Simulation summary

crystal	space group	system	method	remark	substitution energy [eV]
TiRh4Zn2Al	P4/mmm	Hf substituting for Ti, 1 in 4	optB88-vdW	doubtful: it includes the strain energy of another functional's geometry	-0.44
L12 TiPt3	-	Cu_Ti defect, site fraction 1/8	r2SCAN	doubtful	2.05
AgZnBi intermetallic	C2/m, #12	Sb_Zn defect, site fraction 1/8	SCAN+rVV10	doubtful: it includes the strain energy of another functional's geometry	0.62
Cd3Hg3S5Se	P1, #1	Al_Hg defect (site 1 of 3), site fraction 1/9	r2SCAN	-	-1.88
Ta4Mo5	I4/mmm	Nb substituting for Ta, 1 in 12	PBEsol	-	0.07
Ti2V5W5 intermetallic	P3m1, #156	Ta_V defect (next to 2 Ti, 3 V and 9 W), site fraction 1/15	HSE06	-	-0.04
Cu2CdGeTe4	I-42m, #121	Mn_Cd defect, site fraction 1/5	r2SCAN	-	-0.04
gallium aluminum antimonide Ga5AlSb6	Pm, #6	Te_Sb defect (site 5 of 6), site fraction 1/12	r2SCAN	doubtful	0.37
BaTeSe2	P4mm, #99	Y_Ba defect, site fraction 1/8	MACE-MPA-0 (machine-learned potential)	-	0.81
yttrium niobium iridium silicide Y2NbIr4Si3	P-4m2, #115	As_Si defect (5-fold site), site fraction 1/12	HSE06	-	0.76
ordered NbAs0.25P0.75	Pm, #6	Se_As defect (site 2 of 2), site fraction 1/4	PBEsol	-	-0.31
uranium iron carbide UFeC2	P4/nmm, #129	Lu_U defect, site fraction 1/8	r2SCAN	-	-0.33